DFT results

- YSF(10$\bar{1}$0)/Ge(100) heterojunction, fit 2: r2SCAN+rVV10 with HSE06 band edges E$_v$(YSF) - E$_v$(Ge) -2.07 eV, E$_c$(YSF) - E$_c$(Ge) 0.796 eV
- P-62m SrAs(10-10) on Pm-3m BaSnO3(100): r2SCAN+rVV10 with HSE06 band edges E$_v$(SrAs) - E$_v$(BaSnO$_3$) 2.65 eV, E$_c$(SrAs) - E$_c$(BaSnO$_3$) 0.637 eV
- SnO$_2$(101)/hexagonal CuAlO$_2$(11$\bar{2}$0) heterojunction: r2SCAN+rVV10 with HSE06 band edges E$_v$(SnO$_2$) - E$_v$(CuAlO$_2$) -1.85 eV, E$_c$(SnO$_2$) - E$_c$(CuAlO$_2$) -2.50 eV
- Pmc21 AlInN2(100) [wurtzite (11-20)] on I41/a BaWO4(001): r2SCAN+rVV10 with HSE06 band edges E$_v$(AlInN$_2$) - E$_v$(BaWO$_4$) 2.50 eV, E$_c$(AlInN$_2$) - E$_c$(BaWO$_4$) -1.20 eV